We ran r2SCAN+rVV10 on monoclinic LuO8Ta2Y (P2) and found that its E_form is -3.60 eV/atom.